DFT-r2SCAN predicts that α-Ga₂O₃:Ta (R-3c) with Ta_Ga on 3.12% of Ga sites, 1.3×10²¹ cm⁻³ (q = 0 dopants in a periodic supercell, undoped-host r2SCAN lattice parameters, 1 site symmetry, scalar-relativistic) (remark: not checked against measurements; another form is close in energy, and other methods may prefer it) has an average energy of the spin-minority Ta d-derived level within the conduction band, referenced to the valence-band maximum of 5.59 eV, an E_min − E_VBM of the minority-spin Ta d level in the conduction band of 5.31 eV, a top of the minority-spin Ta d level in the conduction band above the valence band edge of 6.02 eV, an electron occupancy of the spin-down (minority) Ta d level in the conduction band of 0.0 % and a Ta site projection of the spin-minority Ta d-derived conduction-band state of 62 %.